Within DFT (LDA), SnCoMn2 (F-43m) (at 20 GPa) is found to have an electronic density of states near the Fermi level (within about 0.2 eV) of 0.978 states/eV per atom, an average v_F of 1.154 10⁵ m/s, a spin polarization near the Fermi level of 88.02 % and a maximum atom-resolved spin moment of 2.427 Bohr magnetons. Within DFT-PBEsol, Cu2MgSiTe4 (Amm2) (on the lattice of MgCu2GeTe4) is found to have an electronic density of states near the Fermi level (within about 0.2 eV) of 0.304 states/eV per atom. Sn2Hf (Cmcm) was studied in DFT (r2SCAN) (remark: doubtful), where its electronic density of states near the Fermi level (within about 0.2 eV) equals 0.322 states/eV per atom. Cu3Ag3Sn2Bi2 (Pm) was studied in DFT-PBEsol (remark: doubtful), where its electronic density of states near the Fermi level (within about 0.2 eV) equals 0.380 states/eV per atom. corundum-type V2O3 (R-3c) was studied in MS-B86bl, where its electronic density of states near the Fermi level (within about 0.2 eV) equals 0.352 states/eV per atom, its spin polarization near the Fermi level equals 100 % and its maximum atom-resolved spin moment equals 1.915 Bohr magnetons. Experiment gives V2O3 (R-3c) an ordered moment of 1.2 μB (for V). Ni5Fe (Cmmm) (+3% uniaxial strain along [001]) was studied in DFT-PBEsol, where its electronic density of states near the Fermi level (within about 0.2 eV) equals 0.969 states/eV per atom, its spin polarization near the Fermi level equals -66.53 %, its maximum atom-resolved spin moment equals 2.777 Bohr magnetons, its strain energy equals 5.375 meV atom⁻¹ and its uniaxial stress σ (positive in tension) equals 5.655 GPa. CuMgSTe (P4/mmm) was studied in vdW-DF-cx, where its electronic density of states near the Fermi level (within about 0.2 eV) equals 0.425 states/eV per atom and its average v_F equals 4.980 10⁵ m/s. Heusler Co2FeGe (Fm-3m) was studied in DFT (r2SCAN), where its electronic density of states near the Fermi level (within about 0.2 eV) equals 0.155 states/eV per atom, its average v_F equals 9.775 10⁵ m/s, its spin polarization near the Fermi level equals 93.36 % and its maximum atom-resolved spin moment equals 3.103 Bohr magnetons. PbInPt (P4/nmm) (on the lattice of PtAlIn) was studied in DFT-PBEsol, where its electronic density of states near the Fermi level (within about 0.2 eV) equals 0.304 states/eV per atom. Within PBEsol+SOC, VAsSiO (Pmma) is found to have an electronic density of states near the Fermi level (within about 0.2 eV) of 0.500 states/eV per atom, a maximum atom-resolved spin moment of 1.277 Bohr magnetons and a largest absolute orbital contribution to an atom's magnetic moment of 0.024 Bohr magnetons. Within DFT-PBEsol, MnFe (Cmmm) (remark: doubtful) is found to have an electronic density of states near the Fermi level (within about 0.2 eV) of 0.976 states/eV per atom and a maximum atom-resolved spin moment of 1.422 Bohr magnetons. Within hybrid DFT (HSE06), InCuPd4 (F-43m) (on the lattice of Ni4CuIn) is found to have an electronic density of states near the Fermi level (within about 0.2 eV) of 0.412 states/eV per atom.